Formula, Case, Method, Mean P–O distance (defect P to 4 O neighbours) [angstrom], Mean B–O distance (defect B to 3 O neighbours) [angstrom]
α-quartz silica, "B-P pair (BSi–PSi), q = +1, point group C1", PBEsol at r²SCAN's lattice, 1.544, 1.444